Computed values

* orthorhombic ScPdCu [Cmcm]: PBEsol density of states within about 0.2 eV of the Fermi energy 0.717 states/eV per atom, G_H 40.99 GPa, Young's modulus (Voigt–Reuss–Hill average) 111.1 GPa, isotropically averaged Drude plasma energy 4.522 eV, ρ_0λ averaged over transport directions 11.73 10⁻¹⁶ Ω m², Poisson's ratio (Hill) 0.355
* tetragonal indium orthoarsenate [I41/a]: LDA c33 196.2 GPa, c44 41.38 GPa, Poisson's ratio (Hill) 0.354, longitudinal sound speed in the polycrystalline material 6.177 km s⁻¹, speed of sound (shear waves, polycrystal) 2.939 km s⁻¹, θ_D^el 448.6 K
* orthorhombic Ga3NAs2 [Imm2]: vdW-DF3-opt1 theoretical energy gap 0.0 eV
* tetragonal MnCuZn6 [P4/mmm], biaxial ε_∥ = -2%, (001) plane: r2SCAN+rVV10 density of states within about 0.2 eV of the Fermi energy 0.292 states/eV per atom, spin polarisation near the Fermi level -29.10 %, maximum spin magnetic moment on a single atom 3.639 μ_B, energy relative to the unstrained structure 0.303 meV atom⁻¹, avg. in-plane stress (+ = tension) 0.361 GPa
* trigonal PtCuSb2 [P-3m1], in the unit cell of NiCuSb2: PBEsol theoretical energy gap 0.0 eV
* Rb2Cs2HgP2 [R-3m]: r2SCAN calculated density 3.873 g/cm³, ⟨d_NN⟩ 3.030 angstrom, a-axis lattice constant 6.146 angstrom, unit-cell edge length c 27.50 angstrom, mean Cs-site bond distance (CN = 9) 3.863 angstrom
* monoclinic NbPt2Ge3 [Pm]: PBEsol lowest optical phonon frequency at Γ (imaginary shown as negative) 87.70 cm-1, electron-phonon coupling parameter 0.508, average distance an electron travels between collisions at 300 K 3.950 nm
* Sn2AuI7 [P-1]: PBEsol atomic volume 37 Å³ per atom